Task: estimate the DFT (PBEsol) result for Pt2RhCu5 [I4/mmm, #139].
Answer: phonon-limited basal-plane resistivity at 300 K 11.36 μΩ cm, ρc (phonon-limited, 300 K) 9.103 μΩ cm, electron-phonon interaction constant lambda 0.262 and electron mean free path at 300 K 8.748 nm

Q: What does DFT (PBEsol) give for Ti2Ge [I4/mmm, #139]?
A: The phonon-limited basal-plane resistivity at 300 K is 60.51 μΩ cm, the ρc (phonon-limited, 300 K) is 30.75 μΩ cm, the electron-phonon interaction constant lambda is 0.248 and the electron mean free path at 300 K is 6.360 nm.

Task: estimate the DFT (PBEsol) result for Y2S [P4/nmm, #129].
Answer: phonon-limited basal-plane resistivity at 300 K 65.06 μΩ cm, ρc (phonon-limited, 300 K) 101.2 μΩ cm, electron-phonon interaction constant lambda 0.427 and electron mean free path at 300 K 3.351 nm

Q: What does r2SCAN meta-GGA give for ScAu5 [P4/mmm, #123]?
A: The phonon-limited basal-plane resistivity at 300 K is 13.76 μΩ cm, the ρc (phonon-limited, 300 K) is 20.11 μΩ cm, the electron-phonon interaction constant lambda is 0.425 and the electron mean free path at 300 K is 9.434 nm.

Q: What does DFT (PBEsol) give for CaMg3La2 [P4/mmm] (on the lattice of SrMg3La2)?
A: The phonon-limited basal-plane resistivity at 300 K is 70.88 μΩ cm, the ρc (phonon-limited, 300 K) is 59.02 μΩ cm, the electron-phonon interaction constant lambda is 0.394 and the electron mean free path at 300 K is 4.034 nm.

Q: What does r2SCAN meta-GGA give for LaZr2Ir2 [I4/mmm, #139] (at the lattice parameters of LaTa2Ir2)?
A: The phonon-limited basal-plane resistivity at 300 K is 27.25 μΩ cm, the ρc (phonon-limited, 300 K) is 46.40 μΩ cm, the electron-phonon interaction constant lambda is 0.422 and the electron mean free path at 300 K is 5.374 nm.

Q: What does r2SCAN meta-GGA give for Nb4ZnGeC2 [P-6m2, #187]?
A: The phonon-limited basal-plane resistivity at 300 K is 74.65 μΩ cm, the ρc (phonon-limited, 300 K) is 111.1 μΩ cm, the electron-phonon interaction constant lambda is 0.605 and the electron mean free path at 300 K is 3.216 nm.

Task: estimate the r2SCAN meta-GGA result for ScHfSnN [P-3m1, #164].
Answer: phonon-limited basal-plane resistivity at 300 K 15.39 μΩ cm, ρc (phonon-limited, 300 K) 50.05 μΩ cm, electron-phonon interaction constant lambda 0.333 and electron mean free path at 300 K 8.499 nm

Q: What does r2SCAN meta-GGA give for ZrVB4 [P6/mmm, #191] (SL with (m, n) = (2, 2))?
A: The phonon-limited basal-plane resistivity at 300 K is 10.74 μΩ cm, the ρc (phonon-limited, 300 K) is 22.77 μΩ cm, the electron-phonon interaction constant lambda is 0.286 and the electron mean free path at 300 K is 12.36 nm.

Q: What does r2SCAN meta-GGA give for CdAg6Al [P-6m2]?
A: The phonon-limited basal-plane resistivity at 300 K is 7.368 μΩ cm, the ρc (phonon-limited, 300 K) is 4.987 μΩ cm, the electron-phonon interaction constant lambda is 0.304 and the electron mean free path at 300 K is 18.81 nm.

Task: estimate the r2SCAN meta-GGA result for TaWN [P31m, #157] (at the lattice parameters of TaNbN).
Answer: phonon-limited basal-plane resistivity at 300 K 89.57 μΩ cm, ρc (phonon-limited, 300 K) 53.34 μΩ cm, electron-phonon interaction constant lambda 0.819 and electron mean free path at 300 K 2.551 nm

Q: What does r2SCAN meta-GGA give for ZrNbGaC [P63mc, #186]?
A: The phonon-limited basal-plane resistivity at 300 K is 25.84 μΩ cm, the ρc (phonon-limited, 300 K) is 24.06 μΩ cm, the electron-phonon interaction constant lambda is 0.281 and the electron mean free path at 300 K is 8.926 nm.